Calculated properties

Task: estimate the GAM result for VMoPt4 (Pmmm).
Answer: cell volume per atom 15.1 A^3/atom

Task: estimate the DFT (PBEsol) result for Ca3PtO4 (I4/mmm).
Answer: enthalpy of formation -2.28 eV per atom

Q: What does rMS-RPBEl give for PdCuGa2 (P4/mmm) (remark: doubtful: it relaxed to a cell whose proportions differ from the given one's by over 8%)?
A: The cell volume per atom is 14.0 A^3/atom.

Task: estimate the DFT (r2SCAN) result for Cu2CdI4 (I-42m).
Answer: electron effective mass m* 0.26 mₑ

Q: What does PET-OMat-S (machine-learned potential) give for LaCd2SnGe (I4mm) (remark: without LO-TO splitting)?
A: The highest Γ-point phonon frequency is 177 cm-1.

Task: estimate the DFT (r2SCAN) result for Mo3CuAl2 (Amm2) (remark: doubtful: it relaxed to a cell whose proportions differ from the given one's by over 8%).
Answer: density of states within about 0.2 eV of the Fermi energy 0.733 states/eV per atom, unscreened plasma energy averaged over polarisation directions 3.398 eV and direction-averaged resistivity scaling figure of merit (ρ0λ) 14.06 10⁻¹⁶ Ω m²

Task: estimate the PBEsol+D3(BJ) result for Ag2HgGeTe4 (I-42m).
Answer: enthalpy of formation 0.02 eV per atom

Q: What does DFT (r2SCAN) give for Ti2TaRh (P4/mmm)?
A: The cell volume per atom is 16.0 A^3/atom.